{"formula": "GeSb2Te4(0001) on a zinc-blende BN(110) substrate", "xc": "r2SCAN+rVV10", "work of separation W_sep [J/m^2]": 0.357, "shortest interatomic distance across the interface [Å]": 3.36, "interfacial dipole [eV]": -0.172}
{"formula": "antiperovskite Er3AlC", "xc": "r²SCAN", "energy liberated by reaction with solid Al [eV per Al atom]": 0.59, "first-stage gravimetric Al uptake capacity [%]": 16.2}